In2Au4SbBi [Fmmm] | r²SCAN | electronic density of states near the Fermi level (within about 0.4 eV): 0.360 states/eV per atom
CaFePtSi2 [I-4m2] | SevenNet-l3i5 (machine-learned potential) | formation energy from the elements: -0.71 eV atom⁻¹
NaCaLaBr6 [P3] | r²SCAN (remark: doubtful) | directionally averaged hole effective mass (harmonic mean): 2.538 m_0
Zr4Te5S [C2/m], (010) plane strained biaxially by +3% | HSE | calculated band-gap energy: 0.00 eV
MoCu3Se4 [P-43m] | DFT-LDA | bulk elastic modulus: 41 GPa
MgGeF6 [P-31c] | r²SCAN | atomic volume: 11.2 Å³/atom
CrCoPt2 [P4/mmm], (001) plane strained biaxially by +4.5% | MGGAC (remark: doubtful) | average Fermi velocity: 2.735 10⁵ m/s
hexaiodobenzene (C6I6), (001) plane strained biaxially by -0.75% | r²SCAN+D3(BJ)-ATM | directionally averaged hole effective mass (harmonic mean): 1.400 m_0 | ΔE vs. the undeformed cell: 0.243 meV/atom | mean in-plane stress (negative in compression): -0.206 GPa
TiMnTe4 [P-3m1], (0001)-plane biaxial strain: +3%, cell clamped out of plane | r²SCAN+rVV10 | electronic density of states near the Fermi level (within about 0.2 eV): 0.510 states/eV per atom | degree of spin polarisation around E_F: 60.92 % | maximum local spin moment: 3.657 Bohr magnetons | ΔE vs. the undeformed cell: 13.75 meV/atom | mean in-plane stress (negative in compression): 2.526 GPa
V2Hf2S5Se3 [Pm] | r²SCAN+D3(BJ) | net magnetic moment μ: 0.18 Bohr magnetons per atom
CaAuAl [Pnma] | MACE-MPA-0 (machine-learned potential) | formation energy from the elements: -0.69 eV atom⁻¹
Kr (krypton) [Fm-3m] | rVV10 (remark: doubtful) | directionally averaged hole effective mass (harmonic mean): 1.601 m_0
HgMg4O5 [I4/mmm] | LAK | electronic density of states near the Fermi level (within about 0.2 eV): 0.034 states/eV per atom
Ni (nickel), (110) plane strained biaxially by +1.5% | SevenNet-0 (machine-learned potential) | ΔE vs. the undeformed cell: 5.639 meV/atom | mean in-plane stress (negative in compression): 5.537 GPa
Nb8CuNi3Ag12 [R-3m] | PET-OMat-S (machine-learned potential) | lowest optical-branch frequency at the BZ center (negative for an imaginary mode): -59.97 cm-1
Zr3Si [Pmmn] | GGA-PBEsol | electronic density of states near the Fermi level (within about 0.2 eV): 0.712 states/eV per atom
Hf5Mn4Fe [P4/mmm] | GGA-PBEsol (remark: without LO-TO splitting) | highest-frequency Γ mode without LO–TO splitting: 230 cm-1
Mn3NP [Cmcm] | GGA-PBEsol | atomic volume: 10.0 Å³/atom
C14H16Cl2N2O6 [P-1], at a pressure of 4 GPa | DFT-LDA | calculated band-gap energy: 1.27 eV
TaNb2Si6 [C222] | r²SCAN | electronic density of states near the Fermi level (within about 0.4 eV): 0.295 states/eV per atom
Fe2MnNi [Fm-3m] | HSE | calculated band-gap energy: 0.00 eV
Hg2Pb4SeTe5 [P3m1] | BEEF-vdW | atomic volume: 44.2 Å³/atom
CuB2GeO6 [R-3] | MACE-MPA-0 (machine-learned potential) (remark: without LO-TO splitting) | highest-frequency Γ mode without LO–TO splitting: 1159 cm-1
Zn2In2GaGe [P-1], P-1 order with 67% unlike pairs | PET-OMAD-S (machine-learned potential) | formation energy from the elements: 0.06 eV atom⁻¹